First-principles data

We ran DFT (r2SCAN) on ZrRhIr2PdAu (space group C2/m) and found that its shear elastic modulus is 93 GPa and its elastic modulus is 244 GPa. When GeSeS (space group P-1) is calculated with r²SCAN+D4, the shear elastic modulus is 8 GPa and the elastic modulus is 20 GPa. We ran r²SCAN+rVV10 on RbY10O10 (space group I4/mmm) and found that its shear elastic modulus is 23 GPa and its elastic modulus is 59 GPa. When LaNiGa (space group Pnma) is calculated with DFT (PBEsol), the shear elastic modulus is 31 GPa and the elastic modulus is 82 GPa. We ran DFT (r2SCAN) on ordered Hf0.5Ti0.5O2 (space group P-1) and found that its shear elastic modulus is 75 GPa and its elastic modulus is 199 GPa. We ran DFT (r2SCAN) on SmNiAsO (space group P4/nmm) and found that its shear elastic modulus is 44 GPa and its elastic modulus is 116 GPa. We ran r²SCAN+rVV10 on Li2HoYTe4 (space group P3m1) and found that its shear elastic modulus is 10 GPa and its elastic modulus is 26 GPa. We ran r²SCAN+rVV10 on zinc-blende aluminum phosphide and found that its shear elastic modulus is 51 GPa and its elastic modulus is 129 GPa. When RuIr3 (space group R-3m) is calculated with DFT (r2SCAN), the shear elastic modulus is 242 GPa and the elastic modulus is 597 GPa. When Al4Cr5Se12 (space group P2/m) is calculated with r²SCAN+U+rVV10, the shear elastic modulus is 20 GPa and the elastic modulus is 51 GPa. When KNaNb2Te4 (space group P21/m) is calculated with r²SCAN+rVV10, the shear elastic modulus is 26 GPa and the elastic modulus is 66 GPa. When ordered Ba0.5Sr0.5HfO3 (space group Fm-3m) is calculated with DFT (r2SCAN), the shear elastic modulus is 108 GPa and the elastic modulus is 269 GPa.